Relaxed structures from a DFT study of interstitial H in amorphous SnO2

They can include metastable forms and reference structures, such as a clean host or a free molecule. Learned potentials proposed many of the starting structures, and made any amorphous part.

A periodic cell (HO104Sn52, charge +1), relaxed in r2SCAN:
157
Lattice="12.6216 0 0 0 12.6216 0 0 0 12.6216" pbc="T T T"
O 3.447 1.911 0.134
O 11.265 3.688 0.172
O 8.712 11.626 0.506
Sn 11.749 5.685 0.594
O 12.447 7.611 0.676
O 9.466 8.415 0.762
O 1.072 4.96 0.928
O 7.209 7.235 0.91
Sn 12.116 2.156 1.117
Sn 5.278 6.505 1.1
O 2.989 11.631 1.197
O 5.39 2.63 1.292
O 11.148 10.574 1.262
O 7.704 1.188 1.43
O 10.851 0.787 1.509
Sn 4.795 10.505 1.483
O 4.537 8.369 1.724
Sn 0.139 9.441 1.664
O 6.772 10.184 1.667
O 1.3 2.157 1.869
O 9.043 3.808 1.885
Sn 3.953 1.372 1.997
Sn 7.163 3.158 1.973
O 5.435 12.429 1.954
O 6.18 5.08 2.214
Sn 7.994 8.595 2.205
O 2.014 9.356 2.419
O 0.462 11.422 2.435
Sn 7.558 11.962 2.36
O 11.199 5.855 2.541
O 3.844 6.081 2.59
Sn 1.466 3.795 2.937
O 9.127 10.052 2.942
Sn 11.143 12.041 2.864
O 3.456 3.243 3.037
O 11.829 3.295 3.068
O 11.847 8.405 3.109
Sn 3.175 7.903 3.181
Sn 2.278 11.342 3.232
Sn 10.027 4.536 3.51
O 4.185 10.389 3.485
O 9.189 12.533 3.533
O 2.993 0.571 3.601
O 1.372 5.606 3.566
O 6.587 8.214 3.624
Sn 4.864 4.571 3.685
O 9.105 7.477 3.665
O 6.434 3.138 3.936
Sn 12.48 6.717 4.103
Sn 10.317 9.071 4.261
O 11.922 0.618 4.445
O 6.918 11.261 4.375
O 1.561 7.876 4.515
O 11.436 10.745 4.478
O 8.362 5.008 4.61
O 9.734 2.906 4.722
Sn 5.631 9.641 4.814
Sn 7.617 6.89 4.928
O 4.096 8.168 4.936
Sn 11.716 2.508 5.005
O 1.066 3.17 5.022
O 5.925 5.833 5.031
O 11.284 5.302 5.157
O 1.616 11.538 5.187
O 3.669 4.861 5.342
Sn 8.546 12.127 5.41
O 11.515 7.879 5.564
O 7.595 1.26 5.733
Sn 7.749 3.215 5.659
O 9.158 9.967 5.669
O 4.626 0.017 5.8
Sn 2.716 0.447 6.044
Sn 12.199 11.818 6.019
O 6.826 8.398 6.138
Sn 2.506 7.6 6.267
Sn 2.178 4.105 6.515
O 8.939 7.083 6.501
O 10.254 12.436 6.54
O 1.383 5.992 6.628
O 0.732 0.749 6.755
Sn 5.067 5.459 6.798
O 5.147 10.143 6.77
O 3.164 2.236 6.895
O 6.024 3.618 6.868
Sn 10.829 6.485 6.851
O 11.296 2.659 6.972
O 2.259 9.248 7.181
Sn 8.875 9 7.34
H 3.349 10.989 7.298
O 7.71 11.751 7.263
Sn 5.749 12.09 7.286
O 4.143 7.197 7.403
O 8.553 4.374 7.479
O 12.432 10.716 7.791
O 2.881 11.708 7.781
Sn 5.703 8.394 7.894
O 3.702 4.545 7.982
O 6.456 6.353 7.976
O 1.089 3.61 8.114
Sn 0.044 1.902 8.25
O 10.514 8.106 8.173
O 11.26 5.267 8.33
O 8.84 1.81 8.423
Sn 4.721 2.883 8.374
O 5.505 1.083 8.525
Sn 9.999 3.399 8.525
O 9.699 10.526 8.517
Sn 9.331 12.549 8.477
O 7.409 9.245 8.582
Sn 1.613 10.254 8.695
O 11.276 0.508 9.007
Sn 7.465 5.104 9.213
O 5.516 11.323 9.171
Sn 11.239 9.619 9.343
O 0.404 8.675 9.478
Sn 0.284 4.772 9.613
O 1.143 1.109 9.678
O 11.658 3.109 9.684
O 5.915 3.968 9.814
O 5.41 8.777 9.843
O 1.917 5.861 9.944
O 9.023 4.179 10.156
O 2.793 9.596 10.221
O 8.201 12.112 10.156
O 3.983 2.332 10.267
O 7.865 6.726 10.252
Sn 6.964 10.361 10.261
Sn 5.111 0.259 10.419
O 0.941 11.257 10.379
Sn 12.2 0.043 10.692
O 10.838 11.243 10.906
O 3.238 12.524 10.996
O 1.388 3.59 11.134
Sn 3.992 8.264 11.134
Sn 2.206 1.778 11.239
O 12.306 6.008 11.231
O 10.977 8.695 11.156
O 6.317 1.573 11.332
O 8.282 9.322 11.324
Sn 0.398 7.976 11.383
O 9.408 1.821 11.743
O 6.216 11.653 11.702
O 5.228 6.943 11.813
Sn 5.311 3.245 11.866
Sn 2.255 5.266 11.889
Sn 2.438 10.908 11.861
Sn 7.949 0.512 12.019
Sn 8.533 7.298 11.961
O 2.349 7.363 12.008
O 0.411 1.012 12.207
Sn 9.243 3.754 12.178
O 4.197 9.936 12.26
O 0.935 9.734 12.443
Sn 9.91 10.151 12.378
O 7.221 3.881 12.55
O 4.093 4.731 12.489
O 9.746 5.742 12.488

A periodic cell (HO104Sn52, charge +1), relaxed in HSE06:
157
Lattice="12.6216 0 0 0 12.6216 0 0 0 12.6216" pbc="T T T"
O 3.429 1.865 0.129
O 11.24 3.699 0.186
O 8.71 11.634 0.495
Sn 11.756 5.693 0.578
O 12.434 7.626 0.675
O 9.448 8.439 0.758
O 1.058 4.999 0.862
O 7.211 7.267 0.932
Sn 12.104 2.167 1.094
Sn 5.289 6.56 1.144
O 2.991 11.569 1.178
O 5.388 2.636 1.26
O 11.162 10.583 1.258
O 7.689 1.191 1.429
Sn 4.801 10.508 1.486
O 10.876 0.798 1.552
O 4.526 8.399 1.747
Sn 0.147 9.451 1.667
O 6.781 10.197 1.688
O 1.269 2.202 1.844
O 9.019 3.824 1.896
O 5.443 12.425 1.927
Sn 3.978 1.379 1.968
Sn 7.151 3.167 1.952
O 6.148 5.08 2.19
Sn 8.007 8.618 2.224
Sn 7.551 11.978 2.354
O 11.187 5.85 2.525
O 1.996 9.364 2.472
O 0.464 11.416 2.461
O 3.859 6.12 2.613
O 9.16 10.046 2.949
Sn 11.154 12.039 2.879
O 3.455 3.258 3.018
Sn 1.458 3.753 2.997
O 11.816 3.296 3.099
O 11.857 8.412 3.114
Sn 3.17 7.925 3.198
Sn 2.293 11.366 3.223
O 3.015 0.579 3.51
Sn 10.025 4.537 3.504
O 1.329 5.581 3.515
O 4.199 10.413 3.487
O 9.186 12.51 3.529
O 6.595 8.231 3.633
Sn 4.855 4.575 3.675
O 9.097 7.497 3.68
O 6.436 3.163 3.91
Sn 12.468 6.709 4.078
Sn 10.329 9.074 4.269
O 6.921 11.264 4.377
O 11.901 0.62 4.479
O 1.572 7.813 4.521
O 11.441 10.752 4.496
O 8.365 5.02 4.615
O 9.732 2.935 4.737
Sn 5.632 9.649 4.814
Sn 7.615 6.898 4.93
O 4.083 8.206 4.937
Sn 11.699 2.509 5.011
O 1.06 3.166 5.044
O 5.926 5.836 5.023
O 11.274 5.328 5.144
O 1.63 11.591 5.178
O 3.693 4.811 5.347
Sn 8.541 12.139 5.405
Sn 7.743 3.227 5.633
O 11.516 7.874 5.553
O 7.619 1.281 5.7
O 9.161 9.965 5.671
O 4.598 0.009 5.849
Sn 12.189 11.822 6.036
O 6.82 8.391 6.136
Sn 2.702 0.408 6.16
Sn 2.516 7.587 6.27
Sn 2.198 4.085 6.536
O 8.937 7.096 6.501
O 10.244 12.419 6.547
O 1.44 5.966 6.632
O 0.724 0.721 6.806
Sn 5.082 5.441 6.788
Sn 10.818 6.495 6.832
O 5.164 10.134 6.774
O 3.155 2.214 6.933
O 6.034 3.607 6.855
O 11.297 2.648 6.973
O 2.237 9.207 7.209
Sn 8.881 9.009 7.337
H 3.356 10.943 7.336
O 7.709 11.78 7.254
Sn 5.753 12.071 7.299
O 4.172 7.186 7.367
O 8.543 4.37 7.489
O 12.432 10.711 7.799
O 2.875 11.654 7.811
Sn 5.716 8.377 7.89
O 3.731 4.524 7.974
O 6.455 6.335 7.981
O 1.071 3.607 8.104
O 10.512 8.118 8.16
Sn 0.033 1.909 8.267
O 11.259 5.276 8.296
O 8.864 1.804 8.425
Sn 4.745 2.874 8.381
O 5.486 1.064 8.528
Sn 9.992 3.403 8.511
O 9.701 10.529 8.52
Sn 9.342 12.551 8.477
O 7.413 9.245 8.573
Sn 1.594 10.219 8.713
O 11.278 0.513 9.026
Sn 7.474 5.106 9.215
O 5.537 11.32 9.177
Sn 11.222 9.61 9.355
O 0.385 8.687 9.504
Sn 0.263 4.779 9.598
O 1.142 1.108 9.681
O 11.644 3.13 9.663
O 5.941 3.951 9.799
O 5.412 8.754 9.83
O 1.893 5.831 9.92
O 9.026 4.182 10.148
O 2.804 9.591 10.221
O 8.22 12.114 10.153
O 3.993 2.328 10.266
O 7.84 6.697 10.299
Sn 6.989 10.371 10.251
Sn 5.112 0.251 10.424
O 0.967 11.253 10.39
Sn 12.223 0.023 10.685
O 10.86 11.234 10.909
O 3.248 12.515 10.991
O 1.379 3.575 11.111
Sn 4.003 8.265 11.133
Sn 2.209 1.781 11.231
O 12.28 6.031 11.205
O 10.972 8.708 11.163
O 6.307 1.565 11.333
O 8.289 9.327 11.315
Sn 0.393 7.979 11.397
O 6.238 11.657 11.678
O 9.38 1.842 11.767
Sn 5.318 3.253 11.836
Sn 2.244 5.254 11.852
O 5.194 6.94 11.865
O 2.345 7.355 11.942
Sn 2.466 10.89 11.856
Sn 7.945 0.517 12.016
Sn 8.526 7.31 11.979
O 0.384 1.032 12.186
Sn 9.234 3.773 12.171
O 4.227 9.926 12.253
O 4.069 4.695 12.409
Sn 9.915 10.162 12.381
O 7.221 3.877 12.539
O 9.74 5.753 12.485
O 0.965 9.723 12.456

A periodic cell (HO104Sn52, charge +1), relaxed in r2SCAN:
157
Lattice="12.6216 0 0 0 12.6216 0 0 0 12.6216" pbc="T T T"
O 3.449 1.936 0.105
O 11.266 3.697 0.154
O 8.716 11.636 0.512
Sn 11.751 5.696 0.591
O 12.49 7.61 0.685
O 9.453 8.398 0.798
O 1.069 4.959 0.908
O 7.209 7.221 0.919
Sn 12.116 2.172 1.107
Sn 5.282 6.493 1.108
O 3 11.586 1.164
O 5.401 2.633 1.261
O 11.154 10.572 1.267
O 7.706 1.2 1.413
O 10.832 0.807 1.459
Sn 4.8 10.492 1.478
O 4.525 8.364 1.704
Sn 0.159 9.455 1.667
O 6.776 10.167 1.652
O 1.297 2.18 1.844
O 9.042 3.812 1.869
O 5.459 12.413 1.918
Sn 3.974 1.386 1.952
Sn 7.162 3.161 1.962
O 6.182 5.072 2.22
Sn 7.974 8.585 2.22
Sn 7.539 11.965 2.341
O 2.018 9.375 2.435
O 0.466 11.445 2.425
O 11.185 5.886 2.532
O 3.859 6.092 2.608
Sn 11.114 12.059 2.806
Sn 1.479 3.805 2.927
O 9.114 10.051 2.929
O 3.463 3.27 3.005
O 11.827 3.331 3.044
O 11.852 8.421 3.11
Sn 3.176 7.916 3.182
Sn 2.291 11.388 3.223
O 3.029 0.586 3.48
Sn 10.015 4.56 3.484
O 1.368 5.627 3.522
O 4.189 10.373 3.482
O 9.163 12.535 3.515
O 6.566 8.2 3.633
Sn 4.864 4.571 3.697
O 9.099 7.485 3.678
O 6.433 3.139 3.928
Sn 12.486 6.729 4.095
Sn 10.312 9.088 4.242
O 11.89 0.701 4.369
O 11.413 10.785 4.414
O 6.902 11.251 4.366
O 1.566 7.873 4.516
O 8.353 5.02 4.596
O 9.733 2.94 4.706
Sn 5.625 9.637 4.82
Sn 7.617 6.889 4.941
O 4.09 8.165 4.949
Sn 11.712 2.586 4.997
O 1.058 3.207 5.015
O 11.293 5.308 5.149
O 5.921 5.833 5.054
O 1.603 11.596 5.173
O 3.667 4.844 5.353
Sn 8.5 12.144 5.4
Sn 7.738 3.233 5.649
O 11.522 7.898 5.569
O 7.61 1.29 5.72
O 9.173 9.978 5.662
O 4.594 12.613 5.815
Sn 12.164 11.944 5.877
O 6.863 8.399 6.144
Sn 2.707 0.297 6.33
Sn 2.511 7.582 6.268
Sn 2.179 4.076 6.53
O 8.958 7.076 6.507
O 10.228 12.46 6.504
O 1.394 5.968 6.617
O 0.684 0.767 6.764
Sn 5.047 5.456 6.814
Sn 10.848 6.483 6.846
O 5.139 10.068 6.785
O 6.008 3.616 6.864
O 3.149 2.204 6.96
O 11.271 2.661 6.969
H 0.204 9.793 7.029
O 1.851 9.13 7.173
Sn 8.902 9.003 7.325
O 7.664 11.756 7.256
Sn 5.649 11.995 7.33
O 4.134 7.224 7.431
O 8.529 4.371 7.477
O 12.48 10.608 7.478
Sn 5.75 8.373 7.907
O 3.694 4.536 7.996
O 6.45 6.348 7.978
O 2.904 11.83 7.999
O 1.061 3.605 8.118
O 10.52 8.087 8.193
Sn 0.005 1.902 8.266
Sn 4.707 2.846 8.35
O 11.254 5.261 8.329
O 5.512 1.047 8.524
O 8.852 1.8 8.455
Sn 9.981 3.407 8.518
O 9.789 10.527 8.48
Sn 9.316 12.536 8.45
O 7.451 9.258 8.588
Sn 1.8 10.343 8.698
O 11.299 0.413 8.982
Sn 7.456 5.104 9.226
O 5.5 11.282 9.222
O 0.378 8.785 9.524
Sn 11.155 9.53 9.485
Sn 0.271 4.767 9.62
O 1.113 1.117 9.688
O 11.63 3.099 9.689
O 5.902 3.968 9.806
O 5.457 8.747 9.855
O 1.88 5.9 9.956
O 3.978 2.317 10.247
O 9.019 4.186 10.153
O 2.815 9.539 10.233
O 8.24 12.077 10.154
O 7.874 6.73 10.252
Sn 6.975 10.358 10.279
Sn 5.102 0.263 10.419
O 0.971 11.254 10.352
Sn 12.208 0.01 10.698
O 10.879 11.164 10.946
O 3.241 12.517 11.02
O 1.394 3.593 11.11
Sn 2.201 1.771 11.225
O 12.288 6.014 11.226
Sn 4.042 8.24 11.15
O 10.92 8.594 11.241
O 6.322 1.582 11.308
O 8.288 9.313 11.337
Sn 0.447 7.958 11.385
O 9.405 1.82 11.722
O 6.247 11.679 11.706
Sn 5.317 3.255 11.836
O 5.265 6.905 11.814
Sn 2.26 5.259 11.886
Sn 2.462 10.886 11.865
Sn 7.945 0.516 12.008
Sn 8.544 7.287 11.971
O 2.387 7.357 12.023
O 0.408 1 12.207
Sn 9.244 3.75 12.172
O 4.248 9.933 12.231
O 0.936 9.737 12.433
Sn 9.883 10.132 12.43
O 7.223 3.895 12.535
O 4.092 4.727 12.485
O 9.747 5.737 12.493

A periodic cell (HO104Sn52, charge +1), relaxed in HSE06:
157
Lattice="12.6216 0 0 0 12.6216 0 0 0 12.6216" pbc="T T T"
O 3.42 1.893 0.104
O 11.243 3.706 0.169
O 8.708 11.646 0.506
Sn 11.761 5.702 0.576
O 12.48 7.624 0.689
O 1.058 4.986 0.847
O 9.431 8.425 0.801
O 7.21 7.257 0.943
Sn 12.106 2.182 1.085
O 5.392 2.641 1.227
Sn 5.293 6.556 1.159
O 2.997 11.539 1.164
O 11.164 10.579 1.267
O 7.685 1.204 1.41
O 10.854 0.815 1.491
Sn 4.799 10.5 1.493
O 4.51 8.395 1.739
Sn 0.164 9.464 1.677
O 6.778 10.187 1.679
O 1.267 2.215 1.833
Sn 3.985 1.397 1.928
Sn 7.146 3.171 1.936
O 9.015 3.826 1.875
O 5.456 12.418 1.903
O 6.15 5.074 2.196
Sn 7.982 8.612 2.242
Sn 7.527 11.986 2.34
O 0.466 11.439 2.446
O 11.172 5.879 2.517
O 1.998 9.38 2.495
O 3.872 6.128 2.634
Sn 11.119 12.057 2.814
O 9.142 10.049 2.938
O 3.46 3.284 2.991
Sn 1.471 3.775 2.975
O 11.813 3.331 3.07
O 11.86 8.425 3.119
Sn 3.166 7.931 3.209
Sn 2.298 11.403 3.223
O 3.032 0.596 3.423
Sn 10.014 4.554 3.474
O 1.325 5.611 3.466
O 4.201 10.407 3.492
O 9.156 12.519 3.508
O 6.571 8.218 3.644
Sn 4.859 4.574 3.687
O 9.088 7.507 3.692
O 6.436 3.163 3.9
Sn 12.472 6.721 4.077
Sn 10.322 9.091 4.25
O 11.873 0.703 4.388
O 11.411 10.795 4.421
O 6.909 11.256 4.371
O 1.572 7.812 4.532
O 8.359 5.029 4.597
O 9.734 2.967 4.721
Sn 5.626 9.647 4.823
Sn 7.616 6.894 4.942
Sn 11.702 2.585 5.001
O 1.053 3.209 5.027
O 5.923 5.836 5.045
O 4.071 8.207 4.957
O 11.287 5.331 5.138
O 1.617 11.634 5.166
O 3.693 4.798 5.356
Sn 8.503 12.156 5.394
Sn 7.735 3.243 5.623
O 11.517 7.892 5.563
O 7.634 1.308 5.689
O 9.177 9.972 5.666
Sn 12.169 11.949 5.877
O 4.575 12.603 5.862
O 6.861 8.386 6.145
Sn 2.518 7.569 6.282
Sn 2.699 0.275 6.389
Sn 2.202 4.054 6.545
O 8.957 7.083 6.505
O 10.227 12.441 6.505
O 1.451 5.938 6.622
O 0.681 0.756 6.783
O 6.021 3.606 6.849
Sn 5.066 5.44 6.804
Sn 10.835 6.486 6.83
O 5.177 10.067 6.787
O 3.151 2.186 6.982
O 11.275 2.65 6.967
H 0.231 9.799 7.007
O 1.839 9.078 7.221
O 7.674 11.78 7.248
Sn 8.908 9.004 7.321
Sn 5.67 11.986 7.334
O 4.165 7.212 7.397
O 12.508 10.614 7.447
O 8.525 4.363 7.487
Sn 5.763 8.36 7.904
O 3.726 4.516 7.985
O 6.452 6.332 7.986
O 2.872 11.786 8.02
O 1.05 3.594 8.103
O 10.507 8.083 8.193
Sn 0 1.899 8.272
Sn 4.728 2.835 8.348
O 11.258 5.266 8.297
Sn 9.334 12.531 8.447
O 5.501 1.033 8.527
O 8.882 1.787 8.455
Sn 9.978 3.405 8.505
O 9.803 10.521 8.48
O 7.46 9.252 8.583
Sn 1.774 10.315 8.721
O 11.302 0.414 9
Sn 7.466 5.103 9.229
O 5.525 11.284 9.22
Sn 11.114 9.499 9.515
Sn 0.258 4.764 9.599
O 0.349 8.817 9.563
O 1.109 1.11 9.687
O 11.622 3.113 9.663
O 5.929 3.946 9.787
O 5.456 8.732 9.844
O 1.871 5.853 9.921
O 9.026 4.187 10.145
O 8.263 12.075 10.149
O 3.987 2.31 10.243
O 2.822 9.542 10.241
O 7.845 6.697 10.308
Sn 6.999 10.368 10.267
Sn 5.104 0.255 10.418
O 0.995 11.257 10.379
Sn 12.223 12.612 10.695
O 10.897 11.147 10.956
O 3.255 12.509 11.022
O 1.377 3.573 11.087
Sn 2.203 1.772 11.211
O 12.285 6.037 11.206
Sn 4.05 8.249 11.152
O 6.309 1.572 11.311
O 10.902 8.59 11.264
O 8.297 9.32 11.328
Sn 0.444 7.967 11.407
O 9.376 1.839 11.746
O 6.267 11.682 11.679
Sn 5.324 3.263 11.802
Sn 2.246 5.244 11.842
O 5.223 6.912 11.874
Sn 2.484 10.877 11.867
Sn 7.939 0.521 12.003
O 2.379 7.346 11.951
Sn 8.542 7.3 11.991
O 0.379 1.02 12.185
Sn 9.236 3.768 12.166
O 4.265 9.926 12.241
O 4.066 4.69 12.391
Sn 9.88 10.145 12.442
O 7.222 3.889 12.523
O 9.747 5.748 12.488
O 0.968 9.726 12.457

A periodic cell (HO104Sn52, charge -1), relaxed in r2SCAN:
157
Lattice="12.6216 0 0 0 12.6216 0 0 0 12.6216" pbc="T T T"
O 3.634 1.61 0.09
O 11.248 3.772 0.144
Sn 11.701 5.778 0.539
O 8.767 11.654 0.472
O 12.43 7.68 0.633
Sn 12.446 2.246 0.676
O 9.51 8.439 0.733
O 0.98 5.096 0.942
O 7.216 7.325 0.89
O 11.221 10.684 1.196
O 3.002 11.482 1.168
O 5.407 2.706 1.304
Sn 5.302 6.689 1.286
O 7.74 1.217 1.386
O 11.089 1.067 1.468
Sn 4.808 10.503 1.499
O 6.793 10.183 1.624
Sn 0.191 9.529 1.666
O 1.331 2.199 1.912
Sn 7.207 3.185 1.94
O 9.068 3.865 1.853
O 4.422 8.434 1.861
O 5.496 12.441 1.913
Sn 4.018 1.403 2.014
O 6.207 5.138 2.199
Sn 8.045 8.632 2.194
Sn 7.602 11.966 2.319
O 0.534 11.483 2.425
O 11.143 5.948 2.494
O 3.87 6.115 2.699
O 1.939 9.317 2.688
Sn 11.247 12.254 2.779
O 9.134 10.13 2.871
O 3.464 3.28 3.005
Sn 1.433 3.812 3.005
O 11.847 8.491 3.053
O 11.883 3.473 3.21
Sn 2.333 11.368 3.276
Sn 3.093 7.844 3.441
O 3.024 0.589 3.513
Sn 10.076 4.557 3.493
O 1.355 5.676 3.534
O 4.24 10.528 3.506
O 9.239 12.593 3.475
O 6.617 8.197 3.577
Sn 4.913 4.551 3.656
O 9.14 7.569 3.656
O 6.484 3.151 3.894
Sn 12.414 6.795 4.034
Sn 10.331 9.195 4.221
O 6.95 11.274 4.324
O 11.959 0.701 4.449
O 11.443 10.868 4.393
O 8.393 5.05 4.556
O 9.735 2.95 4.715
O 1.511 7.722 4.837
Sn 5.649 9.647 4.776
Sn 7.669 6.913 4.92
Sn 11.728 2.58 5.03
O 1.141 3.144 5.016
O 5.961 5.85 5.026
O 4.17 8.292 4.997
O 11.335 5.409 5.177
O 1.619 11.535 5.233
O 3.744 4.744 5.309
Sn 8.539 12.174 5.37
O 11.455 8.017 5.491
Sn 7.759 3.252 5.642
O 9.166 10.048 5.641
O 7.63 1.303 5.679
O 4.598 0.041 5.84
Sn 12.178 11.874 5.991
O 6.888 8.436 6.122
Sn 2.7 0.271 6.351
Sn 2.322 3.925 6.5
O 8.987 7.109 6.487
O 10.241 12.473 6.52
H 2.906 9.332 6.607
Sn 2.046 6.973 6.697
O 0.7 0.781 6.795
O 5.966 3.594 6.8
Sn 5.06 5.481 6.771
O 5.141 10.091 6.766
Sn 10.945 6.621 6.882
O 11.198 2.611 6.966
O 3.16 2.139 7.068
O 2.2 8.996 7.19
O 7.661 11.78 7.222
Sn 8.844 9.029 7.286
Sn 5.661 11.991 7.329
O 8.416 4.27 7.451
O 4.12 7.181 7.452
O 0.246 6.588 7.712
O 12.491 10.735 7.745
O 0.857 3.76 7.81
O 6.488 6.35 7.933
Sn 5.7 8.371 7.882
O 3.742 4.502 7.976
O 2.916 11.733 7.95
O 10.466 8.177 8.192
Sn 0.013 1.993 8.264
O 10.777 5.272 8.348
Sn 4.793 2.852 8.379
O 5.558 1.037 8.542
O 8.774 1.782 8.48
Sn 9.918 3.373 8.514
O 9.711 10.562 8.461
Sn 9.303 12.544 8.451
O 7.4 9.266 8.567
Sn 1.724 10.326 8.663
O 11.265 0.559 9.003
Sn 0.031 5.103 9.226
Sn 7.457 5.112 9.196
O 5.503 11.262 9.22
Sn 11.281 9.669 9.27
O 0.462 8.765 9.451
O 11.673 3.24 9.621
O 1.139 1.189 9.671
O 5.916 3.968 9.807
O 1.881 5.056 9.908
O 5.477 8.66 9.884
O 8.195 12.093 10.145
O 8.954 4.146 10.161
O 2.867 9.559 10.182
O 3.995 2.296 10.255
O 7.787 6.721 10.277
Sn 6.962 10.336 10.277
Sn 5.163 0.252 10.432
O 0.992 11.216 10.364
Sn 12.263 12.616 10.613
O 10.844 11.26 10.841
O 3.278 12.43 10.871
O 12.329 6.094 11.099
Sn 4.008 8.173 11.125
O 11.014 8.748 11.106
Sn 2.308 1.633 11.251
O 6.362 1.596 11.307
O 8.321 9.332 11.306
Sn 0.399 8.042 11.351
O 2.285 7.192 11.646
O 9.451 1.83 11.697
O 6.246 11.659 11.718
O 1.176 3.145 11.829
Sn 2.53 10.86 11.833
Sn 5.317 3.251 11.855
Sn 2.063 5.041 11.862
Sn 8.527 7.336 11.938
Sn 7.989 0.531 11.986
O 5.107 6.817 11.973
O 0.591 0.632 12.223
Sn 9.26 3.756 12.17
O 4.276 9.842 12.246
Sn 9.965 10.174 12.35
O 3.901 4.521 12.376
O 9.738 5.786 12.422
O 7.241 3.886 12.535
O 1.07 9.683 12.475

A periodic cell (HO104Sn52, charge -1), relaxed in HSE06:
157
Lattice="12.6216 0 0 0 12.6216 0 0 0 12.6216" pbc="T T T"
O 3.617 1.611 0.095
O 11.233 3.773 0.142
Sn 11.693 5.788 0.513
O 8.763 11.651 0.46
O 12.399 7.696 0.616
Sn 12.449 2.263 0.651
O 9.487 8.458 0.726
O 0.959 5.145 0.847
O 7.212 7.348 0.913
O 11.229 10.682 1.192
O 2.999 11.45 1.164
O 5.408 2.707 1.288
Sn 5.308 6.73 1.329
O 7.726 1.21 1.39
O 11.135 1.074 1.492
Sn 4.809 10.512 1.506
O 6.795 10.198 1.647
Sn 0.196 9.529 1.663
O 1.31 2.249 1.897
Sn 7.199 3.189 1.934
O 9.052 3.867 1.87
O 4.427 8.461 1.891
O 5.497 12.442 1.9
Sn 4.038 1.405 1.996
O 6.173 5.138 2.187
Sn 8.051 8.65 2.208
Sn 7.604 11.974 2.318
O 0.534 11.469 2.442
O 11.137 5.93 2.477
O 3.885 6.155 2.743
O 1.931 9.323 2.713
Sn 11.262 12.255 2.784
O 9.154 10.125 2.877
O 3.471 3.286 3.007
O 11.859 8.486 3.05
Sn 1.437 3.766 3.084
O 11.877 3.474 3.264
Sn 2.34 11.38 3.272
O 3.024 0.598 3.455
Sn 10.075 4.557 3.496
O 1.315 5.647 3.462
Sn 3.101 7.875 3.46
O 4.249 10.558 3.507
O 9.246 12.575 3.468
O 6.626 8.215 3.59
Sn 4.907 4.56 3.662
O 9.131 7.586 3.661
O 6.488 3.177 3.883
Sn 12.411 6.779 4.009
Sn 10.345 9.197 4.221
O 6.962 11.282 4.325
O 11.446 10.874 4.403
O 11.946 0.701 4.469
O 8.396 5.059 4.562
O 9.731 2.976 4.738
O 1.526 7.653 4.829
Sn 5.657 9.663 4.776
Sn 7.67 6.919 4.922
Sn 11.709 2.569 5.048
O 5.965 5.853 5.031
O 4.163 8.349 5
O 1.138 3.141 5.059
O 11.325 5.438 5.161
O 1.627 11.576 5.227
O 3.762 4.707 5.328
Sn 8.55 12.182 5.365
O 11.462 8.018 5.471
O 7.654 1.315 5.65
Sn 7.756 3.26 5.634
O 9.172 10.048 5.638
O 4.575 0.038 5.885
Sn 12.183 11.875 5.999
O 6.892 8.425 6.124
Sn 2.689 0.255 6.412
Sn 2.337 3.922 6.537
O 8.995 7.125 6.475
O 10.245 12.46 6.521
H 2.879 9.282 6.615
Sn 2.036 6.928 6.7
O 0.695 0.768 6.825
O 5.973 3.586 6.798
Sn 5.073 5.469 6.774
O 5.192 10.097 6.766
Sn 10.945 6.636 6.861
O 11.206 2.608 6.974
O 3.158 2.13 7.093
O 2.187 8.946 7.207
O 7.675 11.805 7.213
Sn 8.844 9.034 7.275
Sn 5.686 11.991 7.327
O 4.149 7.175 7.415
O 8.4 4.251 7.46
O 0.226 6.591 7.7
O 12.489 10.729 7.747
O 0.855 3.756 7.817
O 6.491 6.331 7.948
Sn 5.71 8.36 7.875
O 3.771 4.486 7.987
O 2.89 11.686 7.967
O 10.462 8.191 8.173
Sn 0.012 2 8.277
O 10.768 5.271 8.307
Sn 4.81 2.839 8.38
O 5.559 1.027 8.542
O 8.807 1.774 8.479
Sn 9.915 3.38 8.503
O 9.71 10.564 8.459
Sn 9.322 12.544 8.45
O 7.408 9.253 8.563
Sn 1.707 10.288 8.672
O 11.276 0.564 9.018
Sn 0 5.12 9.21
Sn 7.456 5.103 9.206
O 5.528 11.266 9.211
Sn 11.265 9.664 9.273
O 0.442 8.779 9.466
O 11.661 3.26 9.6
O 1.142 1.192 9.673
O 5.937 3.937 9.803
O 1.836 5.075 9.89
O 5.466 8.652 9.868
O 8.215 12.094 10.141
O 4.006 2.266 10.246
O 8.959 4.148 10.154
O 2.867 9.55 10.189
O 7.755 6.68 10.332
Sn 6.988 10.346 10.259
Sn 5.162 0.241 10.425
O 1.018 11.214 10.371
Sn 12.286 12.598 10.601
O 10.864 11.256 10.838
O 3.293 12.423 10.899
O 12.271 6.132 11.051
Sn 4.014 8.175 11.128
O 11.009 8.766 11.103
Sn 2.316 1.629 11.248
O 6.347 1.575 11.32
O 8.32 9.331 11.298
Sn 0.395 8.038 11.351
O 2.28 7.193 11.596
O 9.417 1.842 11.719
O 6.262 11.653 11.689
O 1.187 3.138 11.813
Sn 5.324 3.239 11.841
Sn 2.065 5.038 11.825
Sn 2.543 10.841 11.833
Sn 7.981 0.526 11.986
O 5.062 6.829 12.034
Sn 8.51 7.342 11.956
O 0.572 0.654 12.203
Sn 9.251 3.764 12.167
O 3.895 4.494 12.283
O 4.284 9.834 12.255
Sn 9.972 10.177 12.345
O 9.723 5.791 12.426
O 7.241 3.871 12.534
O 1.084 9.669 12.481
